{"formula": "CsKTe", "sg": "P4/nmm, tetragonal", "xc": "r2SCAN+rVV10", "lattice thermal conductivity along a at 300 K by the Boltzmann equation in r2SCAN [W/(m K)]": 0.96, "lattice thermal conductivity along b at 300 K by the Boltzmann equation in r2SCAN [W/(m K)]": 0.96, "lattice thermal conductivity along c at 300 K by the Boltzmann equation in r2SCAN [W/(m K)]": 0.76, "free path beyond which half of the heat is carried at 300 K by the Boltzmann equation in r2SCAN [nm]": 9.0, "mean lattice thermal conductivity with one isotope of each element at 300 K by the Boltzmann equation in r2SCAN [W/(m K)]": 0.90, "share of the heat-carrying phonons' scattering that is by four-phonon collisions at 300 K by the Boltzmann equation in r2SCAN [%]": 24.0}
{"formula": "ordered Cs0.5Rb0.5O", "sg": "P-62m, hexagonal", "xc": "an optimally tuned hybrid with spin-orbit coupling", "calculated band gap [eV]": 5.5}
{"formula": "cadmium tetraphosphide", "sg": "P21/c, monoclinic", "xc": "DFT-r2SCAN", "net moment [μB/atom]": 0.0}
{"formula": "Ca3CdO4", "sg": "Cmmm", "xc": "r2SCAN's bands fitted to HSE06's (with spin-orbit coupling)", "band gap of the bands used, in HSE06 with spin-orbit coupling [eV]": 4.25}
{"formula": "La2IrO6", "sg": "P21/c, monoclinic", "xc": "DFT-HSE06", "calculated least direct gap [eV]": 2.02, "calculated band gap with spin-orbit coupling [eV]": 1.88}
{"formula": "Y2Fe2Ni15", "sg": "R-3m", "xc": "DFT-r2SCAN", "width of the hyperbolic range of photon energy [eV]": 0.00, "chroma C*": 1, "lightness L*": 83, "redness a*": -1, "yellowness b*": 0.0, "least plasma energy over polarisations [eV]": 3.26}
{"formula": "TmZnAsO", "sg": "P4/nmm, tetragonal", "xc": "DFT-r2SCAN", "lattice thermal conductivity in its best direction at 300 K by the Boltzmann equation in r2SCAN [W/(m K)]": 6.97}
{"formula": "Ca5Sn3H", "sg": "I4/mcm, tetragonal", "xc": "DFT-r2SCAN", "volume [Å³/atom]": 28}
{"formula": "copper(II) tantalate", "sg": "P42/mnm, tetragonal", "xc": "r2SCAN+U", "volume [Å³/atom]": 11}
{"formula": "MgHgSe2", "sg": "I-42d", "case": "(100) surface", "xc": "DFT-r2SCAN", "surface energy [J/m2]": 0.4}
{"formula": "Ti4ZnBi2", "sg": "I4/mcm, tetragonal", "xc": "DFT-r2SCAN", "bulk modulus [GPa]": 79}
{"formula": "Nb6MoRu(0001) surface", "sg": "R-3m, rhombohedral", "xc": "r2SCAN+rVV10", "surface energy [J/m2]": 3.0}
{"formula": "CsMgP", "sg": "P4/nmm", "case": "temperature: 300", "xc": "r2SCAN+rVV10", "lattice thermal conductivity along c at 300 K by the Boltzmann equation in r2SCAN [W/(m K)]": 1.51}
{"formula": "AgGaSnS4", "sg": "I-4, tetragonal", "xc": "DFT-HSE06", "calculated band gap [eV]": 2.6}
{"formula": "ScZr2N3", "sg": "I4/mmm", "xc": "DFT-r2SCAN", "net moment [μB/atom]": 0.0}
{"formula": "AgMg2InS4", "sg": "Cm", "xc": "DFT-HSE06", "volume [Å³/atom]": 24}
{"formula": "TlSr4O5", "sg": "I4/m, tetragonal", "xc": "r2SCAN+rVV10", "width of the clear window above the lowest plasmon [eV]": 0.53, "width of the hyperbolic range of photon energy [eV]": 0.91, "chroma C*": 12, "lightness L*": 55, "redness a*": -8, "yellowness b*": 9}
{"formula": "Na3Sn4S8", "sg": "C2/m", "xc": "r2SCAN+rVV10", "volume [Å³/atom]": 22}
{"formula": "BaFe(PO4)F2", "sg": "P21/c", "xc": "r2SCAN+U", "bulk modulus [GPa]": 86}
{"formula": "MgRh2", "sg": "P63/mmc, hexagonal", "xc": "r2SCAN+rVV10", "net moment [μB/atom]": 0.0}
{"formula": "BeGeAsP", "sg": "Cc, monoclinic", "xc": "DD-r2SCANH with spin-orbit coupling", "calculated band gap [eV]": 1.4}
{"formula": "InSbS4", "sg": "P2/m, monoclinic", "xc": "strained cells' levels (r2SCAN, without spin-orbit coupling)", "electrons' deformation potential [eV]": 1.0}
{"formula": "ScMn4Ga4Al4", "sg": "I4/mmm", "xc": "DFT-r2SCAN", "density [g/cm³]": 5.52, "energy above competing phases [meV/atom]": 54, "cohesive energy [eV/atom]": 3.59, "states at Fermi level [per eV per atom]": 0.54}
{"formula": "ordered Mg0.2Cd0.8O", "sg": "P-6m2, hexagonal", "xc": "Boltzmann equation in the hybrid HSE06", "remark": "metallic, and in good metals electrons carry most of the heat; the lattice part leaves out scattering by electrons, so may be too high", "share of the lattice thermal conductivity that is tunnelling between modes at 300 K by the Boltzmann equation in HSE06 [%]": 12.07, "ratio of the best direction's lattice thermal conductivity to the worst's at 300 K by the Boltzmann equation in HSE06": 1.62, "lattice thermal conductivity in its worst direction at 300 K by the Boltzmann equation in HSE06 [W/(m K)]": 4.30, "mean width of the phonons, as a share of their frequency, at 300 K by the Boltzmann equation in HSE06 [%]": 7.94, "mean lattice thermal conductivity in HSE06 at 300 K [W/(m K)]": 5.19}